With HSE06, we obtain for an added O atom (bonded to 1 O at 1.30 Å and 1 Al at 2.02 Å with an angle of 121°; 2.2 Å into the amorphous Al2O3 from the interface) at interstitial O (charge +1; spin moment 1 μB; 2.2 Å into the amorphous Al2O3 from the interface) in a stack of amorphous Al₂O₃ film on amorphous InGa₃Zn₂O₈ (remark: one small model of the interface; includes a wider rearrangement of the stack) a q_IAO(O) in the ground state of -0.12 e. With HSE06, we obtain for an O atom (bonded to 1 Si at 1.61 Å and 2 Hf at 2.11 to 2.26 Å; 0.4 Å into the amorphous SiO2 from the SiO2/HfO2 interface nearest the channel's lower face) in a stack of HfO₂/SiO₂ bilayer on (001)-oriented Si₀.₅Ge₀.₅ epitaxially strained to the Si lattice (remark: one small model of the interface; the alloy is an ordered stand-in) a q_IAO(O) in the ground state of -0.85 e.